Simulation summary

Si-doped γ-InSe (space group R3m), 2% Si on the In sublattice, 3.4×10²⁰ cm⁻³, bulk layered crystal, periodic array of neutral dopants, site beside 3 Se and 1 In (in its layer's lower half, along z), at the undoped r2SCAN+rVV10 lattice, site symmetry 3m, no spin-orbit coupling by TASK on r2SCAN+rVV10 geometries (remark: the same calculation in HSE06 missed its lab check; another form is close in energy, and other methods may prefer it) -> theoretical doping-induced change in the separation of the host-like conduction and valence band edges -0.029 eV
diamond cubic Si in Fd-3m, Se on Si's site next to Se on Si's site, in its lowest form at each charge by DD-r2SCAN -> relaxation volume ΔV_rel of the +2 charge state, Fermi energy at the valence band edge 11.9 Å3, ΔV_rel (q = +2, E_F = E_C) 6.4 Å3, dΔE_f/dε for (001) in-plane biaxial strain (positive in tension), q = +2, ε_F = 0 at the VBM -93 meV/%, strain derivative of the defect formation energy for uniaxial stress along [110] (tensile strain positive), charge state +2, E_F at the VBM, minimum over defect orientations -103 meV/%, upper limit over orientations of the formation energy vs. tensile strain slope, uniaxial stress along [110], charge +2, Fermi energy at the valence band edge 17 meV/%
amorphous SiO₂ with 1.4 free OH groups per square nanometre, ligand transfer O* + SiF4 → O-SiF3* + F*, which hands F to a top Si atom (originally bonded to 4 O), 1.45 nm² cell by r2SCAN+rVV10 (remark: one patch of a glass that a learned potential made; the site is in a strained three-membered ring; the surface is metastable, as it has a lower form) -> F-Si separation at the saddle point (bond formed in the reaction) 2.11 Å, Si-O separation at the saddle point (bond formed in the reaction) 1.85 Å, r(Si-F) at the TS, bond broken 1.71 Å, lower limit of the imaginary vibrational frequency at the transition state 178 1/cm
H at the bcc W Σ13 (510)[001] symmetric tilt boundary, one solute atom per 0.77 nm² by RPBE (remark: the same calculation in r2SCAN missed its lab check) -> segregation energy from interstitial solution in bulk tungsten to the energetically most favourable site (negative if bound) -1.19 eV
vacant Al site near the interface of Si₃N₄ on both polar faces of Al₀.₂₅Ga₀.₇₅N, 3.2 Å into the Al0.25Ga0.75N from interface 1, the metal face, (0001), of Al0.25Ga0.75N against Si3N4, at a site bonded to 4 N by HISS (remark: one site in one model; the defect moves or rebonds away from this site; a broken-symmetry spin state; the same calculation in HSE06 missed its lab check) -> effective correlation energy U for defect charge q = 0 0.38 eV
AlN(10-10) fully covered with Al-OH and N-H groups (one OH per top Al, one H per top N), surface O atom (bonded to H and Al, and to In of the adsorbate; donating an H bond to O; level with the adsorbate-free surface's top heavy atom) beside the adsorbed product of the step O-H* + InMe3 → O-InMe2* + CH4, coverage 1.08 per nm² by PBEsol ΔSCF on r2SCAN+rVV10 geometries (remark: its lab check passed, but had no case like this; the surface is metastable, as it has a lower form; the product may have lower forms) -> O 1s core-level binding energy (CLBE, from the surface's pre-adsorption vacuum level, aligned to one measured peak) 536.89 eV
Ru in Fm-3m, in biaxial tension in (110), equal strains in the plane, free along its normal by r2SCAN (remark: past the first instability in r2SCAN) -> average in-plane true stress at 15% biaxial strain 44.6 GPa, average in-plane true stress at 16% biaxial strain 42.6 GPa
bare WC(0001), ending in W, ordered monolayer of the carboxylic acid C7H6O2 (R-COOH → RCOO* + ½ H2, R = phenyl), 3.42 molecules per nm², 1 per cell by optB88-vdW on rev-vdW-DF2 geometries (remark: this kind of calculation missed its lab check; such changes were mostly too negative; noisy by about 0.05 eV) -> work function shift relative to the uncoated surface -1.63 eV
cubic BAs in F-43m, F on As's site, charge +1, 1 unpaired electron, F relaxed off the site by HSE06 (partly with r2SCAN force constants) + T-matrix (remark: not checked against measurements; leaves out scattering by the defect's spin or reorientation; from a small supercell, whose images affect the defect strongly) -> lowest frequency of resonant phonon scattering, identified from phase shifts, sharp or broad 3.3 THz
hydroxylated monoclinic HfO2(-111), with 2.3 terminal OH and 2.3 bridging OH per nm², recoil ejection of OH from the surface, kick along the outward normal to the group OH as a whole, which has 2 O-Hf bonds to the surface and whose O lies 1.22 Å below the highest atom, 1.31 nm² cell at 0 K, one trajectory after a recoil of 8.009 eV by r2SCAN molecular dynamics -> OH displacement along the outward normal at t = 64.92 fs 3.54 Å
amorphous InGaZnO₄ with a surface OH density of 6.9 nm⁻², band of the Ga-O stretch of OH bonded to Ga and Mo (one mode per cell) at the reacting site after the step O-H* + MoO2Cl2 → O-MoO2Cl* + HCl, 1.2 nm² cell by rev-vdW-DF2 (remark: one small patch, and a learned potential made the glass; the product may have lower forms) -> average interatomic distance in the bonds that stretch 1.870 Å
OsAl in No. 221, Ar diffusing interstitially by r2SCAN + harmonic transition-state theory (remark: not checked against measurements; the small cell strains the interstitial, raising its energy; the small cell strains the saddle, raising its energy; most of the impurity would be trapped at vacancies, so a measured diffusivity would be lower) -> base-10 logarithm of the diffusivity D (m²/s) at 100 °C -13.6, base-10 logarithm of the diffusivity D (m²/s) at 400 °C -10.7, base-10 logarithm of the diffusivity D (m²/s) at 800 °C -9.4, effective activation energy of diffusivity, −k_B d(ln D)/d(1/T), at 400 °C 0.48 eV, log10 of the diffusion pre-exponential factor D_0 (m²/s) at 400 °C -7.1